Crystal, Symmetry, Case, Theory, Result
ScHf2Rh2, #63, -, DFT (r2SCAN), 450 nm reflectance 42 %; 550 nm reflectance 48 %; 633 nm reflectance 54 %; 650 nm reflectance 55 %
MgSb2H4F16, P-1, -, r2SCAN+rVV10, principal EFG component V_zz at the Mg site -0.78 ×10²¹ V/m²; η of the EFG at Mg 0.21; absolute value of eQV_zz/h at the magnesium nucleus 3.76 MHz; highest-frequency Mg NQR line 1.12 MHz; principal EFG component V_zz at the Sb site -10.8 ×10²¹ V/m²; η of the EFG at Sb 0.59
SrGe2As2, #105, -, r2SCAN+rVV10 shifted to the HSE06 gap, static index of refraction (electronic only) 3.48; high-frequency relative permittivity 12.1; optical constant n at 589 nm 4.66; zero-frequency electronic birefringence Δn(0) 0.389; birefringence at 589 nm 0.757; photon energy hν at the 1 per micron onset of direct absorption 1.50 eV
Ca2MnAsO6, #11, -, hybrid DFT (HSE06), calculated minimum vertical gap between the valence and conduction bands 2.84 eV
C20H12Cl4N2, #14, -, r2SCAN+rVV10, electron effective mass perpendicular to the ab plane 3.4 m_e; electron effective mass m_e* along the a direction 5.2 m_e; electron mass parallel to the b-axis 8.4 m_e
Sc4Co2Pd, #166, -, DFT (r2SCAN), maximum spin moment within an atomic sphere 0.89 μB
CaLa5Pt6, #71, -, DFT (r2SCAN), mean Bader effective charge Q_B of Ca 1.38 e; mean Bader effective charge Q_B of La 1.53 e; mean Bader effective charge Q_B of Pt -1.51 e
KNaFeSi4O10, #2, -, r2SCAN+U, average volume of potassium atoms by Bader partitioning 20.1 Å^3; average volume of sodium atoms by Bader partitioning 9.3 Å^3; average volume of iron atoms by Bader partitioning 11.9 Å^3; average volume of silicon atoms by Bader partitioning 2.8 Å^3; average volume of oxygen atoms by Bader partitioning 17.6 Å^3
KCa(CO3)F, P-6m2, -, DFT (r2SCAN), compression modulus 60 GPa
SrLaAgTe3, #11, -, r2SCAN+rVV10, compression modulus 37 GPa
NbVO4, I41/a, -, r2SCAN+U, Nb–O nearest-neighbor distance 1.93 angstrom; V–O nearest-neighbor distance 2.00 angstrom
Sr2PaScAs4, #10, -, r2SCAN + SOC, r2SCAN band gap with spin-orbit coupling 0.55 eV
Co2Mn3Cr(PO4)6, #1, -, hybrid DFT (HSE06), highest Mn on-site moment magnitude within atom-centered spheres 3.29 μB; highest Co on-site moment magnitude within atom-centered spheres 2.68 μB; highest Cr on-site moment magnitude within atom-centered spheres 2.41 μB
ordered Ta0.75Nb0.25, #123, -, DFT (r2SCAN), unscreened intraband plasma energy 8.63 eV; smallest eigenvalue of the unscreened plasma frequency tensor 8.57 eV; position of the lowest plasmon resonance 21.82 eV; localised surface plasmon Q factor (−ε_1/ε_2) for 633 nm light 0.46; total solar absorptance of an opaque surface 32 %; visible transmittance T_vis at a film thickness of 10 nm 40 %
Sr2Mg2Pd, C2/c, -, DFT (r2SCAN), compression modulus 29 GPa
Cs4AgI2Cl, #10, -, r2SCAN+rVV10, average electron effective mass 0.73 m_e
La2PtCu3As4, P-4m2, -, DFT (r2SCAN), mean Bader effective charge Q_B of La 1.63 e; mean Bader effective charge Q_B of Pt -0.82 e; mean Bader effective charge Q_B of Cu 0.07 e; mean Bader effective charge Q_B of As -0.66 e
BaIr2Sn2, #129, -, DFT (r2SCAN), free-carrier plasma frequency 3.39 eV; root-mean-square Fermi velocity 4.43 ×10⁵ m/s; ρ_0 × λ 20.1 ×10⁻¹⁶ Ω m²; lowest Drude plasma frequency 1.80 eV; plasma frequency along the direction where it is highest 3.95 eV; product of bulk resistivity and mean free path (ρ_0λ) along the optimal axis 14.8 ×10⁻¹⁶ Ω m²
C20H18S2, #36, -, r2SCAN+rVV10, atomic volume 10 Å³/atom
MgTi2O4, P1, -, r2SCAN+U, hole effective mass along [010] 2.2 m_e
Ta4Nb4Au, #139, -, DFT (r2SCAN), elastic constant C11 269 GPa; elastic constant C12 173 GPa; elastic constant C13 156 GPa; elastic constant C33 256 GPa; elastic constant C44 69.6 GPa; elastic constant C66 75.3 GPa
CaBe2(PO4)2, #14, -, DFT (r2SCAN), principal EFG component V_zz at the Ca site 2.33 ×10²¹ V/m²; η of the EFG at Ca 0.77; absolute value of eQV_zz/h at the calcium nucleus 2.30 MHz; highest-frequency Ca NQR line 0.462 MHz
La6Sn2CO, #225, Sn-119 Mossbauer data, DFT (r2SCAN), Sn isomer shift δ (vs. CaSnO3 or SnO2) 1.77 mm/s; quadrupole splitting (QS) at the Sn site 0.00 mm/s
Sc5CoZn4, #123, -, DFT (r2SCAN), formation enthalpy -0.4 eV per atom